W in place of one Mo atom 1.1 Å below the Si-terminated tetragonal MoSi2(112) surface by rev-vdW-DF2 => height of W relative to the top atomic plane of the clean surface -1.15 Å, off-centre displacement of the tungsten atom 0.00 Å, shortest W–Si distance 2.51 Å, net Bader charge of W 0.08 e, maximum host-atom displacement 0.05 Å
W_Ta defect 1.3 Å beneath the Al-terminated (110) surface of Al3Ta by rev-vdW-DF2 => height of W relative to the top atomic plane of the clean surface -1.34 Å, off-centre displacement of the tungsten atom 0.08 Å, shortest W–Al distance 2.62 Å, net Bader charge of W -2.37 e, maximum host-atom displacement 0.04 Å
W in place of one Al atom 2.1 Å below the Al/Ru-terminated RuAl(110) surface by rev-vdW-DF2 => height of W relative to the top atomic plane of the clean surface -2.04 Å, off-centre displacement of the tungsten atom 0.08 Å, shortest W–Ru distance 2.56 Å, shortest W–Al distance 2.99 Å, net Bader charge of W 0.82 e, maximum host-atom displacement 0.07 Å
W_Zr defect 4.6 Å beneath the Si-terminated (021) surface of ZrSi2, axes c < a < b by rev-vdW-DF2 => height of W relative to the top atomic plane of the clean surface -4.65 Å, off-centre displacement of the tungsten atom 0.08 Å, shortest W–Si distance 2.64 Å, net Bader charge of W 0.28 e, maximum host-atom displacement 0.11 Å
substitutional W at the Si site 1.9 Å below the Co/Si-terminated CoSi2(110) surface by rev-vdW-DF2 => height of W relative to the top atomic plane of the clean surface -1.80 Å, off-centre displacement of the tungsten atom 0.07 Å, shortest W–Co distance 2.31 Å, shortest W–Si distance 2.69 Å, net Bader charge of W 0.75 e, maximum host-atom displacement 0.15 Å
substitutional W impurity at a lattice site 3.6 Å beneath the (100) surface of Cu by rev-vdW-DF2 => height of W relative to the top atomic plane of the clean surface -3.55 Å, off-centre displacement of the tungsten atom 0.00 Å, shortest W–Cu distance 2.57 Å, net Bader charge of W 0.51 e, maximum host-atom displacement 0.11 Å
W in place of one Mo atom 0.7 Å below the stepped Mo(321) surface by rev-vdW-DF2 => height of W relative to the top atomic plane of the clean surface -0.75 Å, off-centre displacement of the tungsten atom 0.01 Å, shortest W–Mo distance 2.59 Å, net Bader charge of W -0.12 e, maximum host-atom displacement 0.02 Å
substitutional W at the Ni site 4.2 Å below the Al/Ni-terminated NiAl(110) surface by rev-vdW-DF2 => height of W relative to the top atomic plane of the clean surface -4.10 Å, off-centre displacement of the tungsten atom 0.05 Å, shortest W–Al distance 2.56 Å, shortest W–Ni distance 2.88 Å, net Bader charge of W -2.67 e, maximum host-atom displacement 0.14 Å